formula; symmetry; case; theory; remark; result
Sc2AuIn; P4/mmm; -; r2SCAN; -; "N(E) within ~0.2 eV of EF 0.677 states/eV per atom; unscreened plasma energy averaged over polarisation directions 4.320 eV; Drude plasma frequency for light polarized in the basal plane 4.095 eV; Drude plasma frequency for light polarized along c 4.737 eV; ρ × λ (directional average) 13.61 10⁻¹⁶ Ω m²; (ρλ)_ab 15.39 10⁻¹⁶ Ω m²"
GaPt2Ag4Si; P-6m2, hexagonal; -; PBEsol; -; "elastic tensor component C33 165.5 GPa; elastic tensor component C44 41.62 GPa; Poisson's ratio νH in the Hill approximation 0.401; aggregate compressional wave velocity VP 3.949 km s⁻¹; shear sound speed (polycrystalline) 1.608 km s⁻¹; Debye characteristic temperature from elastic data 211.8 K"
ordered Mg0.75Cd0.25B2; P6/mmm, hexagonal; -; PBEsol; -; atomic volume 10 A^3/atom
AgZn2AlS4; I-42m; -; PET-MAD-S 1.6+D3(BJ) (machine-learned potential); -; lowest zone-center optical phonon frequency (negative if imaginary) 57.84 1/cm
InScSe3; P21/m, monoclinic; -; PET-OMAD-S (machine-learned potential); -; bulk modulus B0 30 GPa
1T-hafnium disulfide; P-3m1, trigonal; at 1 GPa; DD-PBE0; -; calculated lowest direct band-gap energy E_dir 2.483 eV
CO2 (carbon dioxide); R-3c, rhombohedral; at 3 GPa; LDA; doubtful: the pseudopotential, basis or grid may have caused an error; calculated energy gap 6.8 eV
BiHgRbBr6; P312, trigonal; -; MS-PBEl; -; atomic volume 42 A^3/atom
SnGe4Si7; P3m1; -; HSE06; -; atomic volume 22 A^3/atom
Ta2NbC2; R-3m, rhombohedral; on the lattice of NbV2C2; r2SCAN; -; "basal-plane resistivity due to electron-phonon scattering at 300 K 12.72 micro-ohm cm; phonon-limited resistivity along the c axis at 300 K 6.550 micro-ohm cm; total EPC strength λ 0.311; electronic mean free path at T = 300 K 13.78 nm"
BiLiSr; P-6m2, hexagonal; -; PET-OMat-S (machine-learned potential); -; lowest zone-center optical phonon frequency (negative if imaginary) 68.95 1/cm
AuAgN4Te2; P-1, triclinic; -; HSE06+D3(BJ); -; "modulus of rigidity (Hill average) 3.58 GPa; aggregate Young's modulus Y (VRH) 9.51 GPa; highest Gamma-point phonon wavenumber of the calculated cell 2464 1/cm; Poisson's ratio νH in the Hill approximation 0.327"
K2RbH2F; I4/mmm, tetragonal; +0.75% biaxial strain in the (001) plane; M08-SO; -; calculated lowest direct band-gap energy E_dir 6.760 eV
NiNbGe; P63mc, hexagonal; -; r2SCAN+rVV10; -; ΔEf -0.5 eV/atom
MoTa2CB2; Pm, monoclinic; -; r2SCAN; -; "N(E) within ~0.2 eV of EF 0.323 states/eV per atom; unscreened plasma energy averaged over polarisation directions 3.101 eV; ρ × λ (directional average) 21.30 10⁻¹⁶ Ω m²"
Ag2LaMg; R-3m, rhombohedral; -; MS-B86bl; -; "N(E) within ~0.2 eV of EF 0.774 states/eV per atom; avg. Fermi velocity vF 4.660 10⁵ m/s"